DFT results

ZrNI (I-4m2) / r2SCAN+rVV10 / static dielectric constant: 15.0
F7GeLu (P6_3/m) / r2SCAN, of the electrons alone, at long wavelengths / real part of the refractive index: 1.479 / double refraction: 0.011
CsTaO3 (cesium tantalum oxide) (Fd-3m) / DFT-r2SCAN (remark: with a line 96% as strong at 342 cm⁻¹) / dominant Raman peak position (120–400 cm⁻¹ window): 368 cm-1
ZrGe3 (zirconium germanide) (Cmcm) / linear response in PBEsol / λ: 0.37
AcTc2Ru2Ge2 (actinium technetium ruthenium germanide) (Cmmm) / anisotropic Eliashberg theory in PBEsol / Tc obtained by solving the anisotropic Eliashberg equations: 0.0 K
intermetallic SrTl2Al2 (I4/mmm) / r2SCAN+rVV10 / E_f: -0.12 eV atom⁻¹
Na5Mg7Ag2Sb7 (Pm), temperature: 300 / Boltzmann equation in PET-MAD, on a structure that the potential relaxed and DFT didn't / average lattice thermal conductivity at room temperature from the Boltzmann transport equation with a machine-learned potential: 0.50 W/(m·K) / maximum directional lattice thermal conductivity κ_lat at room temperature (BTE with MLIP force constants): 0.60 W/(m·K) / smallest eigenvalue of κ_lat (ML potential, phonon BTE, T = 300 K): 0.44 W/(m·K) / max/min LTC anisotropy at room temperature (MLIP-BTE): 1.35 / Tr(κL)/3 of the isotope-pure crystal at room temperature from the phonon Boltzmann equation with an ML interatomic potential: 0.51 W/(m·K) / phonon ⟨Γ/ω⟩ at room temperature (MLIP, BTE): 5.8 %
Sr2YVO6 (strontium yttrium vanadium oxide) (P2_1/c) / r2SCAN, of the electrons alone, at long wavelengths / real part of the refractive index: 2.281 / double refraction: 0.007
BiFO3Te (P2_1) / r2SCAN+D4 / static dielectric constant: 27.6
intermetallic YbGa4 (C2/m) / DFT-PBEsol / ΔE(f → empty bands) in the Hubbard-I limit: 0.9 eV
intermetallic Zr4Nb5WAl2 (Amm2) / anisotropic Eliashberg theory in PBEsol / Tc obtained by solving the anisotropic Eliashberg equations: 15.3 K
wurtzite MgTe / r2SCAN+rVV10 / mean refractive index change per unit pressure: 3.81 10⁻³ per GPa / maximum stress-optic constant C: 16.1 per TPa / maximum M2 (longitudinal acoustic mode): 1.70 10⁻¹⁵ s³/kg / max. Brillouin FOM (n⁷p²/ρv): 56.6 10⁻⁹ m² s/kg